Relaxed structures from a DFT study of the reaction OH* + HCOOH → O2CH* + H2O (surface group's replacement) on amorphous InGaZnO4 with 6.9 OH per nm²

They can include metastable forms, forms that only their symmetry keeps from distorting, and reference structures, such as a clean host or a free molecule. Many lattices were held, and may come from another functional. Learned potentials proposed many of the starting structures, and made any amorphous part.

A slab (1 C, 12 Ga, 16 H, 12 In, 57 O and 12 Zn atoms), relaxed in r2SCAN+rVV10 with the first 49 atoms held:
110
Lattice="10.829 0 0 0.3179 10.7511 0 0 0 27.5" pbc="T T F"
H 6.159 1.301 6.038
H 9.985 6.903 6
O 6.706 1.677 6.732
H 1.831 8.44 6.737
O 10.09 6.826 6.95
O 8.868 9.608 7.05
H 6.772 5.285 7.134
O 2.513 8.651 7.381
H 3.297 10.146 7.561
Zn 3.717 7.121 7.902
Zn 6.086 3.032 8.03
O 6.423 4.947 7.963
O 2.601 5.678 8.016
In 7.698 0.346 8.124
Zn 0.766 6.134 8.088
Ga 9.493 8.29 8.071
O 3.888 10.652 8.162
O 5.386 7.717 8.442
O 4.489 2.702 9.114
O 0.259 7.92 9.051
O 1.716 3.176 9.243
Zn 1.709 9.127 9.236
Ga 4.83 9.322 9.173
O 7.258 2.042 9.269
In 2.622 1.39 9.402
H 9.552 5.044 9.396
O 10.501 5.272 9.447
O 6.345 10.305 9.376
O 8.415 7.617 9.45
In 3.377 4.463 9.578
In 6.727 6.307 9.645
O 9.246 10.389 9.787
O 0.994 0.127 9.881
O 3.435 8.629 10.243
In 5.629 1.426 10.6
O 8.09 4.944 10.619
O 4.987 5.459 10.582
Ga 10.218 0.599 10.681
O 9.913 2.411 10.734
Zn 8.079 2.971 10.749
In 10.23 7.105 10.838
In 7.68 9.351 10.783
In 0.573 3.853 10.89
O 3.678 0.929 11.12
O 2.184 5.177 11.183
Zn 4.381 7.154 11.381
O 6.287 7.765 11.385
O 6.467 2.804 11.964
Zn 2.419 8.977 11.968
O 0.559 8.507 11.888
O 6.586 0.07 11.98
O 1.54 2.359 12.125
O 10.403 5.536 12.219
Zn 5.666 4.572 12.294
O 9.964 0.343 12.536
Ga 8.677 4.971 12.452
O 8.758 8.313 12.492
Ga 2.901 1.192 12.875
O 3.306 7.322 12.908
Ga 7.088 7.543 13.076
Ga 10.284 9.337 13.112
O 8.908 3.289 13.216
O 7.173 5.714 13.228
In 2.3 5.44 13.287
O 3.045 10.103 13.33
In 10.767 2.181 13.471
In 6.574 1.28 13.595
O 4.254 4.607 13.657
O 4.473 1.644 13.869
O 6.011 8.447 14.239
Zn 4.095 8.616 14.171
O 1.647 1.336 14.474
O 1.017 4.077 14.547
Ga 4.732 3.244 14.765
O 1.308 6.629 14.838
O 10.793 9.598 14.876
O 6.61 2.961 15.009
Ga 8.424 3.371 15.046
O 7.447 0.052 15.077
Zn 1.909 10.294 15.217
H 1.861 7.287 15.315
O 9.758 2.118 15.456
O 9.137 5.005 15.482
Ga 6.907 9.27 15.646
Zn 9.253 0.311 15.742
Ga 0.232 5.363 15.765
O 2.929 8.694 15.768
O 8.25 8.035 15.916
In 1.58 2.576 16.122
O 3.666 3.22 16.303
Zn 10.263 8.459 16.367
H 3.489 8.856 16.542
Ga 8.513 6.358 16.597
O 1.491 0.684 17.041
O 10.324 6.677 17.009
O 5.653 9.488 16.951
H 4.186 2.881 17.056
O 0.89 4.243 17.204
H 5.553 10.407 17.23
O 10.052 10.135 17.421
H 0.709 0.449 17.563
H 7.383 1.157 17.71
O 7.694 3.122 17.742
O 7.227 5.612 17.659
C 6.847 2.116 17.798
H 7.267 4.049 17.79
O 5.644 2.175 17.939
H 6.489 6.188 17.881
H 0.372 4.246 18.015
H 9.419 10.07 18.142

A slab (1 C, 12 Ga, 16 H, 12 In, 57 O and 12 Zn atoms), relaxed in r2SCAN+rVV10 with the first 49 atoms held:
110
Lattice="10.829 0 0 0.3179 10.7511 0 0 0 27.5" pbc="T T F"
H 6.159 1.301 6.038
H 9.985 6.903 6
O 6.706 1.677 6.732
H 1.831 8.44 6.737
O 10.09 6.826 6.95
O 8.868 9.608 7.05
H 6.772 5.285 7.134
O 2.513 8.651 7.381
H 3.297 10.146 7.561
Zn 3.717 7.121 7.902
Zn 6.086 3.032 8.03
O 6.423 4.947 7.963
O 2.601 5.678 8.016
In 7.698 0.346 8.124
Zn 0.766 6.134 8.088
Ga 9.493 8.29 8.071
O 3.888 10.652 8.162
O 5.386 7.717 8.442
O 4.489 2.702 9.114
O 0.259 7.92 9.051
O 1.716 3.176 9.243
Zn 1.709 9.127 9.236
Ga 4.83 9.322 9.173
O 7.258 2.042 9.269
In 2.622 1.39 9.402
H 9.552 5.044 9.396
O 10.501 5.272 9.447
O 6.345 10.305 9.376
O 8.415 7.617 9.45
In 3.377 4.463 9.578
In 6.727 6.307 9.645
O 9.246 10.389 9.787
O 0.994 0.127 9.881
O 3.435 8.629 10.243
In 5.629 1.426 10.6
O 8.09 4.944 10.619
O 4.987 5.459 10.582
Ga 10.218 0.599 10.681
O 9.913 2.411 10.734
Zn 8.079 2.971 10.749
In 10.23 7.105 10.838
In 7.68 9.351 10.783
In 0.573 3.853 10.89
O 3.678 0.929 11.12
O 2.184 5.177 11.183
Zn 4.381 7.154 11.381
O 6.287 7.765 11.385
O 6.467 2.804 11.964
Zn 2.419 8.977 11.968
O 0.567 8.505 11.884
O 6.589 0.075 11.986
O 1.54 2.351 12.113
O 10.4 5.533 12.218
Zn 5.664 4.575 12.296
O 8.769 8.314 12.446
O 9.951 0.348 12.528
Ga 8.674 4.972 12.453
Ga 2.892 1.196 12.872
O 3.295 7.319 12.903
Ga 7.117 7.542 13.092
Ga 10.278 9.338 13.088
O 8.887 3.269 13.196
O 7.162 5.709 13.216
In 2.294 5.43 13.284
O 3.033 10.109 13.336
In 10.753 2.184 13.445
In 6.542 1.276 13.607
O 4.256 4.614 13.673
O 4.447 1.648 13.902
Zn 4.091 8.614 14.15
O 5.995 8.498 14.19
O 1.63 1.346 14.469
O 0.962 4.073 14.507
Ga 4.711 3.246 14.787
O 10.804 9.635 14.838
O 1.347 6.591 14.869
O 6.592 2.955 15.049
Ga 8.402 3.366 15.016
O 7.407 0.062 15.111
Zn 1.894 10.298 15.197
H 1.883 7.28 15.322
O 9.106 5.005 15.407
O 9.745 2.126 15.468
O 8.37 7.918 15.457
Ga 7.025 9.18 15.57
Zn 9.227 0.32 15.749
Ga 0.201 5.35 15.75
O 2.916 8.684 15.746
In 1.445 2.558 16.119
Zn 10.275 8.416 16.232
O 3.581 3.191 16.298
Ga 8.491 6.365 16.5
H 3.389 8.759 16.584
H 3.683 3.932 16.907
O 1.406 0.648 17.023
O 10.29 6.682 16.96
O 6.062 8.965 17.117
O 0.797 4.215 17.223
O 9.956 10.039 17.366
H 0.633 0.386 17.546
O 6.964 6.268 17.498
H 6.538 7.146 17.554
H 5.975 9.76 17.651
H 10.854 4.108 17.812
H 9.305 9.96 18.069
O 8.976 4.232 18.214
H 6.945 5.322 18.593
C 8.193 3.981 19.123
O 7.054 4.571 19.32
H 8.404 3.201 19.87

A slab (1 C, 12 Ga, 16 H, 12 In, 57 O and 12 Zn atoms), relaxed in r2SCAN+rVV10 with the first 49 atoms held:
110
Lattice="10.829 0 0 0.3179 10.7511 0 0 0 27.5" pbc="T T F"
H 6.159 1.301 6.038
H 9.985 6.903 6
O 6.706 1.677 6.732
H 1.831 8.44 6.737
O 10.09 6.826 6.95
O 8.868 9.608 7.05
H 6.772 5.285 7.134
O 2.513 8.651 7.381
H 3.297 10.146 7.561
Zn 3.717 7.121 7.902
Zn 6.086 3.032 8.03
O 6.423 4.947 7.963
O 2.601 5.678 8.016
In 7.698 0.346 8.124
Zn 0.766 6.134 8.088
Ga 9.493 8.29 8.071
O 3.888 10.652 8.162
O 5.386 7.717 8.442
O 4.489 2.702 9.114
O 0.259 7.92 9.051
O 1.716 3.176 9.243
Zn 1.709 9.127 9.236
Ga 4.83 9.322 9.173
O 7.258 2.042 9.269
In 2.622 1.39 9.402
H 9.552 5.044 9.396
O 10.501 5.272 9.447
O 6.345 10.305 9.376
O 8.415 7.617 9.45
In 3.377 4.463 9.578
In 6.727 6.307 9.645
O 9.246 10.389 9.787
O 0.994 0.127 9.881
O 3.435 8.629 10.243
In 5.629 1.426 10.6
O 8.09 4.944 10.619
O 4.987 5.459 10.582
Ga 10.218 0.599 10.681
O 9.913 2.411 10.734
Zn 8.079 2.971 10.749
In 10.23 7.105 10.838
In 7.68 9.351 10.783
In 0.573 3.853 10.89
O 3.678 0.929 11.12
O 2.184 5.177 11.183
Zn 4.381 7.154 11.381
O 6.287 7.765 11.385
O 6.467 2.804 11.964
Zn 2.419 8.977 11.968
O 0.568 8.496 11.892
O 6.603 0.08 11.987
O 1.536 2.349 12.119
O 10.397 5.509 12.206
Zn 5.667 4.576 12.288
O 9.966 0.343 12.536
Ga 8.679 4.942 12.497
O 8.771 8.314 12.451
Ga 2.896 1.196 12.87
O 3.311 7.326 12.911
Ga 7.121 7.532 13.082
Ga 10.284 9.334 13.099
O 8.862 3.221 13.238
O 7.144 5.702 13.205
In 2.31 5.44 13.274
O 3.017 10.111 13.339
In 10.748 2.196 13.454
In 6.611 1.322 13.581
O 4.256 4.608 13.665
O 4.469 1.628 13.87
Zn 4.097 8.637 14.144
O 6.002 8.509 14.181
O 1.624 1.349 14.476
O 1.03 4.088 14.507
Ga 4.713 3.223 14.756
O 1.294 6.676 14.801
O 10.791 9.615 14.864
O 6.6 2.971 15
O 7.473 0.095 15.093
Ga 8.429 3.433 15.114
O 9.195 5.14 15.121
Zn 1.882 10.302 15.197
H 1.864 7.317 15.281
O 8.338 7.879 15.449
O 9.786 2.182 15.533
Ga 7.073 9.222 15.501
Ga 0.213 5.394 15.672
O 2.922 8.699 15.747
Zn 9.291 0.355 15.764
In 1.495 2.582 16.116
Zn 10.22 8.373 16.245
O 3.641 3.124 16.3
Ga 8.461 6.277 16.443
H 3.378 8.781 16.593
O 1.419 0.678 17.039
H 3.913 3.728 17.006
O 10.231 6.616 16.985
O 7.86 4.3 17.102
O 6.115 9.083 17.086
O 0.902 4.31 17.154
O 9.944 10.011 17.366
H 0.649 0.427 17.568
H 6.626 2.795 17.644
C 6.722 3.889 17.554
H 6.672 7.711 17.597
H 6.097 9.878 17.626
O 7.116 6.809 17.748
O 5.774 4.614 17.876
H 6.434 6.079 17.866
H 0.376 4.373 17.957
H 9.314 9.963 18.09

A slab (1 C, 12 Ga, 14 H, 12 In, 56 O and 12 Zn atoms), relaxed in r2SCAN+rVV10 with the first 49 atoms held:
107
Lattice="10.829 0 0 0.3179 10.7511 0 0 0 27.5" pbc="T T F"
H 6.159 1.301 6.038
H 9.985 6.903 6
O 6.706 1.677 6.732
H 1.831 8.44 6.737
O 10.09 6.826 6.95
O 8.868 9.608 7.05
H 6.772 5.285 7.134
O 2.513 8.651 7.381
H 3.297 10.146 7.561
Zn 3.717 7.121 7.902
Zn 6.086 3.032 8.03
O 6.423 4.947 7.963
O 2.601 5.678 8.016
In 7.698 0.346 8.124
Zn 0.766 6.134 8.088
Ga 9.493 8.29 8.071
O 3.888 10.652 8.162
O 5.386 7.717 8.442
O 4.489 2.702 9.114
O 0.259 7.92 9.051
O 1.716 3.176 9.243
Zn 1.709 9.127 9.236
Ga 4.83 9.322 9.173
O 7.258 2.042 9.269
In 2.622 1.39 9.402
H 9.552 5.044 9.396
O 10.501 5.272 9.447
O 6.345 10.305 9.376
O 8.415 7.617 9.45
In 3.377 4.463 9.578
In 6.727 6.307 9.645
O 9.246 10.389 9.787
O 0.994 0.127 9.881
O 3.435 8.629 10.243
In 5.629 1.426 10.6
O 8.09 4.944 10.619
O 4.987 5.459 10.582
Ga 10.218 0.599 10.681
O 9.913 2.411 10.734
Zn 8.079 2.971 10.749
In 10.23 7.105 10.838
In 7.68 9.351 10.783
In 0.573 3.853 10.89
O 3.678 0.929 11.12
O 2.184 5.177 11.183
Zn 4.381 7.154 11.381
O 6.287 7.765 11.385
O 6.467 2.804 11.964
Zn 2.419 8.977 11.968
O 0.556 8.513 11.886
O 6.573 0.065 11.98
O 1.542 2.365 12.131
O 10.41 5.543 12.22
Zn 5.667 4.568 12.29
Ga 8.682 4.983 12.437
O 9.955 0.342 12.533
O 8.755 8.308 12.49
Ga 2.9 1.197 12.882
O 3.292 7.319 12.898
Ga 7.084 7.533 13.076
Ga 10.276 9.335 13.11
O 8.917 3.303 13.198
O 7.183 5.706 13.226
In 2.303 5.429 13.284
O 3.053 10.104 13.331
In 10.755 2.174 13.461
In 6.516 1.242 13.615
O 4.261 4.617 13.651
O 4.441 1.682 13.915
O 5.994 8.438 14.219
Zn 4.079 8.59 14.175
O 1.623 1.32 14.469
O 0.968 4.066 14.542
Ga 4.766 3.294 14.8
O 1.331 6.602 14.846
O 10.773 9.591 14.875
O 6.618 2.9 15.032
Ga 8.404 3.363 15.002
O 7.737 10.748 15.064
Zn 1.888 10.281 15.213
H 1.865 7.282 15.316
O 9.731 2.111 15.457
O 9.109 4.96 15.557
Ga 6.874 9.225 15.65
Zn 9.203 0.308 15.742
Ga 0.223 5.363 15.765
O 2.902 8.679 15.763
O 8.221 7.998 15.928
In 1.54 2.562 16.107
O 3.635 3.221 16.306
Zn 10.227 8.461 16.366
O 5.843 5.33 16.537
H 3.48 8.837 16.526
Ga 8.503 6.34 16.63
H 3.693 4.062 16.78
O 5.572 9.454 16.905
O 1.453 0.683 17.044
O 10.323 6.675 16.997
O 0.974 4.281 17.203
H 5.498 10.373 17.182
O 10.017 10.136 17.416
H 0.656 0.444 17.543
C 6.251 5.368 17.69
H 0.501 4.327 18.04
O 7.43 5.776 18.059
H 9.365 10.088 18.121
H 5.631 5.041 18.542

A slab (1 C, 12 Ga, 14 H, 12 In, 56 O and 12 Zn atoms), relaxed in r2SCAN+rVV10 with the first 49 atoms held:
107
Lattice="10.829 0 0 0.3179 10.7511 0 0 0 27.5" pbc="T T F"
H 6.159 1.301 6.038
H 9.985 6.903 6
O 6.706 1.677 6.732
H 1.831 8.44 6.737
O 10.09 6.826 6.95
O 8.868 9.608 7.05
H 6.772 5.285 7.134
O 2.513 8.651 7.381
H 3.297 10.146 7.561
Zn 3.717 7.121 7.902
Zn 6.086 3.032 8.03
O 6.423 4.947 7.963
O 2.601 5.678 8.016
In 7.698 0.346 8.124
Zn 0.766 6.134 8.088
Ga 9.493 8.29 8.071
O 3.888 10.652 8.162
O 5.386 7.717 8.442
O 4.489 2.702 9.114
O 0.259 7.92 9.051
O 1.716 3.176 9.243
Zn 1.709 9.127 9.236
Ga 4.83 9.322 9.173
O 7.258 2.042 9.269
In 2.622 1.39 9.402
H 9.552 5.044 9.396
O 10.501 5.272 9.447
O 6.345 10.305 9.376
O 8.415 7.617 9.45
In 3.377 4.463 9.578
In 6.727 6.307 9.645
O 9.246 10.389 9.787
O 0.994 0.127 9.881
O 3.435 8.629 10.243
In 5.629 1.426 10.6
O 8.09 4.944 10.619
O 4.987 5.459 10.582
Ga 10.218 0.599 10.681
O 9.913 2.411 10.734
Zn 8.079 2.971 10.749
In 10.23 7.105 10.838
In 7.68 9.351 10.783
In 0.573 3.853 10.89
O 3.678 0.929 11.12
O 2.184 5.177 11.183
Zn 4.381 7.154 11.381
O 6.287 7.765 11.385
O 6.467 2.804 11.964
Zn 2.419 8.977 11.968
O 0.559 8.51 11.884
O 6.578 0.069 11.981
O 1.543 2.362 12.123
O 10.403 5.535 12.217
Zn 5.666 4.572 12.297
Ga 8.678 4.974 12.447
O 9.958 0.343 12.531
O 8.758 8.312 12.482
Ga 2.9 1.194 12.875
O 3.309 7.319 12.908
Ga 7.093 7.537 13.077
Ga 10.281 9.335 13.113
O 8.902 3.29 13.213
O 7.174 5.709 13.227
In 2.309 5.424 13.286
O 3.054 10.104 13.326
In 10.756 2.177 13.456
In 6.564 1.274 13.601
O 4.269 4.61 13.678
O 4.463 1.648 13.891
O 6.016 8.459 14.239
Zn 4.1 8.618 14.156
O 1.637 1.328 14.463
O 0.977 4.067 14.534
Ga 4.74 3.238 14.787
O 1.339 6.603 14.83
O 10.8 9.593 14.864
O 7.477 0.03 15.037
O 6.614 2.943 15.034
Ga 8.418 3.377 15.034
Zn 1.881 10.286 15.202
H 1.869 7.291 15.291
O 9.761 2.128 15.471
O 9.136 4.98 15.54
Ga 7.014 9.226 15.6
O 2.916 8.685 15.745
Zn 9.249 0.322 15.789
Ga 0.233 5.368 15.759
O 8.317 7.97 15.804
In 1.494 2.548 16.113
O 3.623 3.168 16.298
Zn 10.274 8.464 16.376
H 3.42 8.832 16.555
Ga 8.532 6.344 16.661
H 3.696 3.929 16.886
O 5.648 9.461 16.901
O 1.426 0.659 17.031
O 10.365 6.678 17.004
O 0.988 4.281 17.201
O 10.041 10.122 17.425
H 0.638 0.409 17.542
O 7.251 5.727 17.755
H 0.504 4.33 18.032
C 6.127 9.883 18.036
H 9.267 10.067 18.005
H 6.849 6.427 18.278
O 7.315 10.018 18.284
H 5.349 10.107 18.785

A slab (1 C, 12 Ga, 14 H, 12 In, 56 O and 12 Zn atoms), relaxed in r2SCAN+rVV10 with the first 49 atoms held:
107
Lattice="10.829 0 0 0.3179 10.7511 0 0 0 27.5" pbc="T T F"
H 6.159 1.301 6.038
H 9.985 6.903 6
O 6.706 1.677 6.732
H 1.831 8.44 6.737
O 10.09 6.826 6.95
O 8.868 9.608 7.05
H 6.772 5.285 7.134
O 2.513 8.651 7.381
H 3.297 10.146 7.561
Zn 3.717 7.121 7.902
Zn 6.086 3.032 8.03
O 6.423 4.947 7.963
O 2.601 5.678 8.016
In 7.698 0.346 8.124
Zn 0.766 6.134 8.088
Ga 9.493 8.29 8.071
O 3.888 10.652 8.162
O 5.386 7.717 8.442
O 4.489 2.702 9.114
O 0.259 7.92 9.051
O 1.716 3.176 9.243
Zn 1.709 9.127 9.236
Ga 4.83 9.322 9.173
O 7.258 2.042 9.269
In 2.622 1.39 9.402
H 9.552 5.044 9.396
O 10.501 5.272 9.447
O 6.345 10.305 9.376
O 8.415 7.617 9.45
In 3.377 4.463 9.578
In 6.727 6.307 9.645
O 9.246 10.389 9.787
O 0.994 0.127 9.881
O 3.435 8.629 10.243
In 5.629 1.426 10.6
O 8.09 4.944 10.619
O 4.987 5.459 10.582
Ga 10.218 0.599 10.681
O 9.913 2.411 10.734
Zn 8.079 2.971 10.749
In 10.23 7.105 10.838
In 7.68 9.351 10.783
In 0.573 3.853 10.89
O 3.678 0.929 11.12
O 2.184 5.177 11.183
Zn 4.381 7.154 11.381
O 6.287 7.765 11.385
O 6.467 2.804 11.964
Zn 2.419 8.977 11.968
O 0.558 8.509 11.888
O 6.581 0.069 11.98
O 1.541 2.359 12.126
O 10.406 5.539 12.219
Zn 5.663 4.571 12.299
Ga 8.68 4.978 12.444
O 9.965 0.345 12.536
O 8.76 8.313 12.484
Ga 2.896 1.19 12.873
O 3.301 7.319 12.906
Ga 7.094 7.542 13.074
Ga 10.282 9.338 13.113
O 8.909 3.287 13.19
O 7.179 5.712 13.234
In 2.301 5.434 13.289
O 3.041 10.104 13.331
In 10.769 2.18 13.475
In 6.555 1.275 13.6
O 4.266 4.617 13.677
O 4.461 1.648 13.877
O 5.995 8.428 14.228
Zn 4.082 8.615 14.174
O 1.646 1.336 14.478
O 0.993 4.068 14.539
Ga 4.722 3.235 14.783
O 1.305 6.623 14.836
O 10.786 9.605 14.875
O 6.606 2.967 15.028
Ga 8.412 3.371 15.001
O 7.433 0.038 15.058
Zn 1.891 10.294 15.224
H 1.857 7.286 15.312
O 9.731 2.124 15.459
O 9.133 4.993 15.47
Ga 6.904 9.254 15.624
Zn 9.221 0.318 15.753
Ga 0.229 5.36 15.757
O 8.268 8.022 15.81
O 2.899 8.677 15.758
In 1.578 2.569 16.13
H 5.797 6.136 16.089
O 3.656 3.149 16.307
Zn 10.263 8.462 16.36
Ga 8.516 6.372 16.547
H 3.455 8.81 16.541
H 3.894 3.882 16.915
O 5.62 9.409 16.902
O 1.444 0.676 17.037
O 10.304 6.674 17.006
C 5.933 5.642 17.077
O 0.93 4.27 17.187
H 5.572 10.291 17.284
O 10.018 10.125 17.414
H 0.658 0.442 17.554
O 5.011 5.068 17.622
O 7.136 5.716 17.592
H 0.555 4.37 18.066
H 9.381 10.081 18.133

A slab (1 C, 12 Ga, 14 H, 12 In, 56 O and 12 Zn atoms), relaxed in r2SCAN+rVV10 with the first 49 atoms held:
107
Lattice="10.829 0 0 0.3179 10.7511 0 0 0 27.5" pbc="T T F"
H 6.159 1.301 6.038
H 9.985 6.903 6
O 6.706 1.677 6.732
H 1.831 8.44 6.737
O 10.09 6.826 6.95
O 8.868 9.608 7.05
H 6.772 5.285 7.134
O 2.513 8.651 7.381
H 3.297 10.146 7.561
Zn 3.717 7.121 7.902
Zn 6.086 3.032 8.03
O 6.423 4.947 7.963
O 2.601 5.678 8.016
In 7.698 0.346 8.124
Zn 0.766 6.134 8.088
Ga 9.493 8.29 8.071
O 3.888 10.652 8.162
O 5.386 7.717 8.442
O 4.489 2.702 9.114
O 0.259 7.92 9.051
O 1.716 3.176 9.243
Zn 1.709 9.127 9.236
Ga 4.83 9.322 9.173
O 7.258 2.042 9.269
In 2.622 1.39 9.402
H 9.552 5.044 9.396
O 10.501 5.272 9.447
O 6.345 10.305 9.376
O 8.415 7.617 9.45
In 3.377 4.463 9.578
In 6.727 6.307 9.645
O 9.246 10.389 9.787
O 0.994 0.127 9.881
O 3.435 8.629 10.243
In 5.629 1.426 10.6
O 8.09 4.944 10.619
O 4.987 5.459 10.582
Ga 10.218 0.599 10.681
O 9.913 2.411 10.734
Zn 8.079 2.971 10.749
In 10.23 7.105 10.838
In 7.68 9.351 10.783
In 0.573 3.853 10.89
O 3.678 0.929 11.12
O 2.184 5.177 11.183
Zn 4.381 7.154 11.381
O 6.287 7.765 11.385
O 6.467 2.804 11.964
Zn 2.419 8.977 11.968
O 0.556 8.513 11.886
O 6.57 0.064 11.981
O 1.543 2.366 12.131
O 10.409 5.542 12.22
Zn 5.666 4.569 12.29
Ga 8.682 4.982 12.437
O 9.957 0.342 12.533
O 8.754 8.307 12.491
Ga 2.901 1.198 12.882
O 3.294 7.321 12.899
Ga 7.082 7.532 13.075
Ga 10.276 9.335 13.111
O 8.917 3.302 13.198
O 7.182 5.705 13.224
In 2.304 5.431 13.284
O 3.053 10.106 13.33
In 10.756 2.175 13.461
In 6.515 1.244 13.615
O 4.261 4.619 13.652
O 4.441 1.685 13.918
O 5.998 8.435 14.223
Zn 4.082 8.598 14.174
O 1.622 1.32 14.47
O 0.964 4.067 14.541
Ga 4.767 3.298 14.804
O 1.331 6.601 14.846
O 10.769 9.589 14.878
O 6.619 2.901 15.032
Ga 8.406 3.365 15.002
O 7.738 10.749 15.065
Zn 1.886 10.282 15.214
H 1.862 7.286 15.313
O 9.733 2.115 15.461
O 9.106 4.966 15.552
Zn 9.204 0.31 15.741
Ga 6.871 9.228 15.654
Ga 0.219 5.366 15.763
O 2.899 8.679 15.759
O 8.217 8.007 15.954
In 1.532 2.563 16.107
O 3.629 3.227 16.305
Zn 10.224 8.463 16.375
O 5.86 5.329 16.501
H 3.473 8.837 16.525
Ga 8.497 6.34 16.635
H 3.667 4.075 16.77
O 5.558 9.467 16.895
O 1.453 0.684 17.045
O 10.319 6.674 16.999
O 0.975 4.286 17.201
H 5.49 10.384 17.178
O 10.022 10.142 17.419
H 0.654 0.442 17.541
C 6.251 5.342 17.661
H 0.507 4.338 18.041
O 7.422 5.749 18.052
H 9.371 10.099 18.126
H 5.621 4.991 18.496
